DFT results

According to LAK on r²SCAN geometries, an In atom (bonded to 6 O; 3.56 Å from the defect) at an O vacancy (charge +2; the missing O was bonded to 3 In; nearest metals In at 2.1 Å, In at 2.1 Å, In at 2.3 Å, In at 3.5 Å and In at 3.6 Å) in amorphous In2O3 (remark: such values missed their lab check, which had only other elements; a learned potential made the glass; includes a lasting rearrangement of the glass) has an indium-115 quadrupolar coupling C_Q of -142 MHz. According to LAK on r²SCAN geometries, an In atom (bonded to 5 O; to 6 O without the defect; 3.77 Å from the defect) at an O vacancy holding two H (charge +2; as one H on metal and a hydroxyl; the missing O was bonded to 2 In, 1 Ga and 1 Zn; nearest metals Ga at 1.9 Å, Zn at 2.1 Å, In at 2.3 Å, In at 2.5 Å and Zn at 3.3 Å) in a-InGaZnO₄ (cooling rate 3 K/ps) (remark: such values missed their lab check, which had only other elements; a learned potential made the glass) has an indium-115 quadrupolar coupling C_Q of 305 MHz. At the r²SCAN level, an In atom (bonded to 5 O; 2.98 Å from the defect) at an O vacancy holding one H (charge +1; as H on metal; the missing O was bonded to 1 Ga and 2 Zn; nearest metals Ga at 1.9 Å, Zn at 2.0 Å, Zn at 2.3 Å, In at 3.0 Å and Ga at 3.4 Å) in amorphous InGaZnO_x (In/Ga/Zn molar ratio 5/1/3) (remark: such values missed their lab check, which had only other elements; a learned potential made the glass) shows an indium-115 quadrupolar coupling C_Q of 271 MHz and a η (EFG) of 0.48. According to r²SCAN with semicore states, an In atom (bonded to 6 O at 2.09 to 2.52 Å) in amorphous InGaZnO_x (In/Ga/Zn molar ratio 2/1/2) (quenched structure 4, no defects) (remark: such values missed their lab check, which had only other elements; a learned potential made the glass) has an indium-115 quadrupolar coupling C_Q of 361 MHz. At the r²SCAN level, an In atom (bonded to 4 O at 1.97 to 2.14 Å) in amorphous InGaZnO_x (In/Ga/Zn molar ratio 4/2/3) (quenched structure 5, no defects) (remark: such values missed their lab check, which had only other elements; a learned potential made the glass) shows an indium-115 quadrupolar coupling C_Q of -350 MHz and a η (EFG) of 0.48. According to LAK on r²SCAN geometries, an In atom (bonded to 5 O; to 6 O without the defect; 2.38 Å from the defect) at an O vacancy holding one H (charge +1; as H on metal; the missing O was bonded to 3 In and 1 Ga; nearest metals Ga at 1.8 Å, In at 2.3 Å, In at 2.4 Å, In at 2.8 Å and In at 3.7 Å) in amorphous In-Ga-O with In:Ga = 3:1 (remark: such values missed their lab check, which had only other elements; a learned potential made the glass) has an indium-115 quadrupolar coupling C_Q of 192 MHz. At the HSE06 on r²SCAN geometries level, an In atom (bonded to 5 O; 3.52 Å from the defect) at an O vacancy (charge +2; the missing O was bonded to 3 In; nearest metals In at 2.6 Å, In at 2.6 Å, In at 2.7 Å, In at 3.1 Å and In at 3.5 Å) in amorphous InGaZnO_x (In/Ga/Zn molar ratio 3/1/1) (remark: such values missed their lab check, which had only other elements; a learned potential made the glass) shows an indium-115 quadrupolar coupling C_Q of -178 MHz. According to HSE06 on r²SCAN geometries, an In atom (bonded to 5 O; to 6 O without the defect; 2.62 Å from the defect) at an O vacancy holding one H (charge +1; as H on metal; the missing O was bonded to 3 In and 1 Zn; nearest metals Zn at 1.9 Å, In at 2.2 Å, In at 2.4 Å, In at 2.6 Å and In at 3.5 Å) in amorphous In-Ga-Zn oxide (In:Ga:Zn = 2:1:1) (remark: such values missed their lab check, which had only other elements; a learned potential made the glass) has an indium-115 quadrupolar coupling C_Q of 280 MHz. According to r²SCAN, an In atom (bonded to 6 O at 2.12 to 2.26 Å) in amorphous In-Zn-O with In:Zn = 1:3 (quenched structure 4, no defects) (remark: such values missed their lab check, which had only other elements; a learned potential made the glass) has an indium-115 quadrupolar coupling C_Q of 162 MHz and a η (EFG) of 0.52. According to LAK on r²SCAN geometries, an In atom (with a share of the trapped electrons; neighbours O at 2.05, 2.08, 2.27, 2.33 and 2.59 Å; nearest metal In at 2.82 Å; 3.59 Å from the defect) at interstitial H (charge -1; as a hydroxyl; nearest metals Zn at 2.2 Å, In at 2.5 Å, In at 2.7 Å, Ga at 3.3 Å and Ga at 3.3 Å) in amorphous In-Ga-Zn oxide (In:Ga:Zn = 3:1:2) (remark: such values missed their lab check, which had only other elements; a learned potential made the glass; the structure isn't a minimum in HSE06; it may ionize in a larger cell; metals trap two of the electrons, and in HSE06 such forms are almost never as stable as charge +1; includes a lasting rearrangement of the glass) has an indium-115 quadrupolar coupling C_Q of 243 MHz and a η (EFG) of 0.79. According to LAK on r²SCAN geometries, an In atom (bonded to 6 O; 2.57 Å from the defect) at interstitial H (charge +1; as a hydroxyl; nearest metals In at 2.4 Å, Ga at 2.5 Å, In at 2.6 Å, Ga at 3.0 Å and Ga at 3.4 Å) in amorphous In-Ga oxide (In:Ga = 1:5) (remark: such values missed their lab check, which had only other elements; a learned potential made the glass) has an indium-115 quadrupolar coupling C_Q of 158 MHz. According to HSE06 on r²SCAN geometries, an In atom (bonded to 5 O; 2.85 Å from the defect) at an O vacancy holding two H (charge +2; as one H on metal and a hydroxyl; the missing O was bonded to 2 In, 1 Ga and 1 Zn; nearest metals In at 2.1 Å, Zn at 2.2 Å, In at 2.2 Å, Ga at 2.4 Å and Ga at 3.7 Å) in amorphous In-Ga-Zn oxide (In:Ga:Zn = 10:1:1) (remark: such values missed their lab check, which had only other elements; a learned potential made the glass) has an indium-115 quadrupolar coupling C_Q of -228 MHz. According to LAK on r²SCAN geometries, an In atom (with a share of the trapped electrons; neighbours O at 2.17, 2.20, 2.21, 2.21 and 2.37 Å; nearest metal In at 2.87 Å; 4.89 Å from the defect) at interstitial H (charge -1; as a hydroxyl; nearest metals Zn at 2.5 Å, Zn at 2.6 Å, Zn at 2.7 Å, In at 2.8 Å and Zn at 3.0 Å) in amorphous In-Zn-O with In:Zn = 1:1 (remark: such values missed their lab check, which had only other elements; a learned potential made the glass; it may ionize in a larger cell; metals trap two of the electrons, and in HSE06 such forms are almost never as stable as charge +1; includes a lasting rearrangement of the glass) has an indium-115 quadrupolar coupling C_Q of 186 MHz and a η (EFG) of 0.26. At the LAK on r²SCAN geometries level, an In atom (bonded to 5 O; 3.11 Å from the defect) at interstitial H (charge -1; as a hydroxyl; nearest metals In at 2.6 Å, In at 2.7 Å, In at 2.7 Å, Zn at 2.8 Å and Ga at 2.9 Å) in amorphous InGaZnO_x (In/Ga/Zn molar ratio 5/1/6) (remark: such values missed their lab check, which had only other elements; a learned potential made the glass; metals trap two of the electrons, and in HSE06 such forms are almost never as stable as charge +1; includes a lasting rearrangement of the glass) shows an indium-115 quadrupolar coupling C_Q of -119 MHz. At the r²SCAN level, an In atom (bonded to 6 O; to 5 O without the defect; 3.80 Å from the defect) at interstitial H (charge +1; as a hydroxyl; nearest metals Zn at 2.4 Å, In at 2.5 Å, In at 2.6 Å, In at 2.7 Å and In at 2.7 Å) in amorphous InGaZnO_x (In/Ga/Zn molar ratio 4/1/1) (remark: such values missed their lab check, which had only other elements; a learned potential made the glass) shows an indium-115 quadrupolar coupling C_Q of 279 MHz and a η (EFG) of 0.49.